We ran DFT-PBEsol on LaMnSbO6 (space group P312, no. 149) (remark: doubtful: two programs disagree under PBEsol) and found that its hole effective mass (harmonic mean over directions) is 3.498 mₑ.
When MgCd4Se5 (space group I-4m2) is calculated with WC, the hole effective mass (harmonic mean over directions) is 0.234 mₑ.